## ordered Zn$_{0.5}$Cd$_{0.5}$Se$_{0.25}$Te$_{0.75}$ (C2, No. 5), in the Zn$_{2}$Cd$_{2}$STe$_{3}$ lattice
r²SCAN results
lowest optical phonon at the zone centre (negative if imaginary): 41.20 cm⁻¹